ZnAl3TiN5 (#160) by HSE06 → computed electronic band gap 2.37 eV
Ba2Cd17 (#166) by r2SCAN → ΔH_f -0.21 eV per atom
rubidium tellurite (Rb2TeO3) (#147) by HSE06 → computed electronic band gap 4.77 eV
Ho4OsZn3 (#229) by r2SCAN → ΔH_f -0.38 eV per atom